WC gives ordered Mg₀.₅Zn₀.₅O in P1̄ (remark: doubtful: it includes the strain energy of another functional's geometry) an energy relative to the C2/m order of 0.839 meV/atom.
PET-OMat-S (machine-learned potential) predicts that MnCoPtNi in Pmmm has a lowest optical phonon at the zone centre (negative if imaginary) of 143.2 cm⁻¹.
r2SCAN predicts that B20 cobalt monosilicide in P2₁3 (P = 6 GPa) has a lattice constant a of 4.350 Å, a density of 7.024 g/cm³, a mean distance to the nearest neighbour of 2.279 Å, a shortest distance from Co to its first shell of neighbours of 2.279 Å, a longest distance from Co to its first shell of neighbours of 2.677 Å and a change in volume of -2.272 %. Experimentally, CoSi (B20, P213) at ambient pressure has a = 4.444 Å. Experimentally, CoSi (cubic, P213) at ambient pressure has a density of 6.6 g/cm³.
LDA predicts that Hf3Nb2Se8Te2 in P3m1 has a calculated band gap of 0.00 eV.
WC+SOC predicts that L12 PdCu₃ (+2% (001) biaxial strain) has a density of states within about 0.2 eV of the Fermi level of 0.368 states/eV per atom.
PET-MAD-S 1.6 (machine-learned potential) predicts that Sn₂CGe in Cm has a bulk modulus of 80 GPa.
GFN1-xTB (tight binding) predicts that zinc-blende copper(I) bromide (-1% (111) biaxial strain) has a hole mass (harmonic mean over directions) of 2.010 m_e, an energy relative to the unstrained cell of 1.062 meV/atom and a mean in-plane stress, positive in tension of -0.692 GPa. In the lab, unstrained CuBr (F-43m) shows a hole mass of 1.4 m_e (weighted average).
PBE gives NiAs-type NiBi in P63/mmc a lattice constant a of 4.170 Å, a lattice constant c of 5.250 Å, a density of 11.24 g/cm³ and a mean distance to the nearest neighbour of 2.683 Å. Experimentally, it has a = 4.07, c = 5.36 Å (NiAs type, composition may deviate from nominal).
GFN1-xTB (tight binding) predicts that In₆PAs₅ in P3m1 has a volume of 27.8 Å³ per atom.
MS2 predicts that InGaSeTe in Cm (-1% biaxial strain in the (100) plane) has a density of states within about 0.4 eV of the Fermi level of 0.396 states/eV per atom.
PET-OMat-S (machine-learned potential) predicts that Ba₃Fe₂O₆ in I4/mmm has a bulk modulus of 92 GPa.
PBEsol predicts that NbTiN2 in P4/mmm has a volume of 10.0 Å³ per atom.
PBEsol gives ordered SnGe₀.₅Si₁.₅N₄ in Pm (-1% (001) biaxial strain) an energy relative to the unstrained cell of 2.552 meV/atom and a mean in-plane stress, positive in tension of -3.128 GPa.
LDA predicts that Fe₃Co₄Ni₂Si₃ in P3̄m1 has a net magnetic moment of 1.06 μB per atom.
PBE predicts that Ti₂Mn₆B₅ in R3̄m has a volume of 10.1 Å³ per atom.
HSE06 predicts that ScIn₃O₆ in R3̄ (remark: doubtful: it includes the strain energy of another functional's geometry) has an energy relative to the R3 order of -5.967 meV/atom.